First-principles data

According to LDA, Ni4AgAl5 (space group P4/mmm) has a density of states within about 0.2 eV of the Fermi level of 0.366 states/eV per atom.
According to PET-MAD-S 1.6 (machine-learned potential), trigonal Ti3VAl2N2 (space group P3m1) has a formation energy of -1.20 eV/atom.
At the r²SCAN+SOC level, a substitutional Sb impurity at the Si site (site 1 of 6) in tetragonal PdNi2Si3 (space group P4mm) (1 of 24 replaced) (remark: doubtful: it includes the strain energy of another functional's geometry) shows a substitution energy of 2.00 eV.
At the rev-vdW-DF2 level, orthorhombic RhCoCuAl3 (space group Amm2) shows a density of states within about 0.2 eV of the Fermi level of 0.515 states/eV per atom.
According to WC, a substitutional Se impurity at the O site (next to 1 Ni and 2 W) in wolframite NiWO4 (1 of 16 replaced) (remark: not the ground state; doubtful: it includes the strain energy of another functional's geometry) has a substitution energy of 5.11 eV.
According to r²SCAN, trigonal Pd2P (space group P31m) has a density of states within about 0.4 eV of the Fermi level of 0.501 states/eV per atom.
At the HISS level, the (001) face of tetragonal Nb2Sn (space group I4/mmm) (slab thickness = 4.5 Å) (remark: doubtful: it includes the strain energy of another functional's geometry) shows a surface energy of 2.95 J/m2.
At the r²SCAN level, a substitutional Ni impurity at the Rh site in rhombohedral AcRhH6 (space group R-3m) (1 of 4 replaced) shows a substitution energy of 1.63 eV.